compound; symmetry; functional; theoretical band gap [eV]
ordered Mg0.25Cd0.75Te0.75Se0.25; R3m; PBEsol0; 2.32